DFT results

AlLiSiTe4(121) surface [I-4]; r2SCAN+rVV10; surface formation energy: 0.46 J/m^2
Ir4N6Pd15Ti13(110) surface [Pm-3m]; GGA-PBEsol; surface formation energy: 2.50 J/m^2
Ge2Ru4SiSn(01-1) surface [P1]; r²SCAN; surface formation energy: 1.70 J/m^2
In7N8Tl(21-30) surface [P3m1]; r2SCAN+rVV10; surface formation energy: 1.64 J/m^2
Ge2LaRu2(001) surface [I4/mmm]; r²SCAN; surface formation energy: 1.15 J/m^2
CuH4MgO4(101) surface [P-1]; r2SCAN+U+rVV10; surface formation energy: 0.55 J/m^2
HfPt2S4(001) surface [C2/m]; r2SCAN+rVV10; surface formation energy: 0.17 J/m^2
Ni2O7Y2(111) surface [Fd-3m], spin-unpolarized; r2SCAN+U+rVV10 (remark: may be polar); surface formation energy: 1.66 J/m^2
1T-CrTe2(0001) surface [P-3m1]; r2SCAN+rVV10; surface formation energy: 0.27 J/m^2
Rb2Se2Zn(101) surface [Ibam]; r2SCAN+rVV10; surface formation energy: 0.39 J/m^2
F4Ti(211) surface [P1]; r2SCAN+U+rVV10; surface formation energy: 0.23 J/m^2
As4Ba4O3Zn5(114) surface [I-4m2]; r2SCAN+rVV10; surface formation energy: 0.84 J/m^2
KO16Pb14Ru(103) surface [P4mm]; r2SCAN+rVV10; surface formation energy: 0.39 J/m^2
Lu2ReSi3(21-30) surface [P63/mmc]; r²SCAN; surface formation energy: 1.30 J/m^2
Ti(NO3)4 [P21/c], (100) surface; r2SCAN+rVV10; surface formation energy: 0.15 J/m^2
MoNi2Ta3(101) surface [Fmm2], spin-unpolarized; r²SCAN; surface formation energy: 2.93 J/m^2